First-principles data

Formula & Symmetry & Functional & Remark & Formation energy [eV atom⁻¹] \\
\hline
NaAgInGaTe4 & I-4 & HSE & - & -0.5 \\
HfZrNi12Sb2 & I4/mmm & SevenNet-l3i5 (machine-learned potential) & - & -0.3 \\
Sr$_5$N$_2$S$_2$ & C2/m, no. 12 & r²SCAN & - & -1.4 \\
Mn$_2$FeAl$_3$ & P4/mmm, no. 123 & GGA-PBEsol & - & -0.3 \\
Sc$_2$Se$_3$ & P2$_1$/m, no. 11 & HSE & - & -1.9 \\
La$_8$AgCu$_2$ & C2/m, no. 12 & GGA-PBEsol & - & -0.1 \\
NdAlSiGe & P3m1, no. 156 & MACE-MPA-0 (machine-learned potential) & - & -0.5 \\
Nb2W2CN3 & P3m1 & HSE & - & -0.7 \\
Mn$_3$Al$_9$Si & P6$_3$/mmc, no. 194 & DFT-LDA & doubtful: it includes the strain energy of another functional's geometry & -0.3 \\
SrPtAl$_2$ & R$\bar{3}$m, no. 166 & SOGGA & doubtful: it includes the strain energy of another functional's geometry & -0.6 \\
Ba$_4$Ag$_3$Al & Pmm2, no. 25 & GAM & doubtful: it includes the strain energy of another functional's geometry & 0.1 \\
LuHOSe & P2$_1$/m, no. 11 & GGA-PBEsol & - & -2.0 \\
Nb$_{10}$SeO$_3$ & Amm2, no. 38 & HSE06+D3(BJ) & - & -0.8 \\
Zr$_3$Pd$_2$NiAl$_3$ & P$\bar{6}$2m, no. 189 & GGA-PBEsol & - & -0.7 \\
ordered Hf$_{0.5}$Zr$_{0.25}$Ti$_{0.25}$GeO$_4$ & Pmm2, no. 25 & GGA-PBEsol & - & -2.5 \\
Rb$_2$AcOsO$_6$ & Fm$\bar{3}$m, no. 225 & r²SCAN & - & -2.0 \\
ordered Sc$_2$Al$_{0.5}$In$_{0.5}$Si$_2$ & P4/m, no. 83 & SevenNet-l3i5 (machine-learned potential) & - & -0.6 \\
Zr$_2$Sn$_3$S$_3$Se$_7$ & Cm, no. 8 & DFT-LDA & doubtful: it includes the strain energy of another functional's geometry & -0.7 \\
FePt3Ni4 & Immm & mBEEF & doubtful: it includes the strain energy of another functional's geometry & -0.2 \\
SrMg$_2$Rh & R3m, no. 160 & r2SCAN+SOC & doubtful: it includes the strain energy of another functional's geometry & -0.2 \\
Na$_2$AgBi$_3$ZrS$_8$ & C2/m, no. 12 & r2SCAN+rVV10 & doubtful: it includes the strain energy of another functional's geometry & -1.0 \\
Ti$_2$Pt$_2$S$_5$O$_3$ & Cm, no. 8 & HSE & doubtful: it includes the strain energy of another functional's geometry & -1.1 \\
TaCo$_2$Ni & I$\bar{4}$m2, no. 119 & SevenNet-0 (machine-learned potential) & - & -0.2 \\
Y$_2$Ni$_2$Cu$_3$ & C2/m, no. 12 & r2SCAN+rVV10 & - & -0.2 \\
Ti$_6$CN$_2$O$_3$ & C2/m, no. 12 & GGA-PBEsol & - & -2.2 \\
Ba$_2$Sr$_3$Ca & Amm2, no. 38 & DFT-LDA & - & 0.0 \\
SrIn2P2 & R-3m & WC & doubtful: it includes the strain energy of another functional's geometry & -0.6 \\
Hf4VC5 & I4/mmm & r²SCAN & - & -0.9 \\
ordered SrSn$_{0.75}$Si$_{0.125}$Ge$_{0.125}$ & Fmm2, no. 42 & MACE-MPA-0 (machine-learned potential) & - & -0.6 \\
YTiF6 & Fm-3m & GGA-PBEsol & - & -3.7 \\
LaPd$_2$Ga & R$\bar{3}$m, no. 166 & HSE & doubtful: it includes the strain energy of another functional's geometry & -1.0 \\
TaV5CrGa & Pmm2 & MACE-MPA-0 (machine-learned potential) & - & -0.1 \\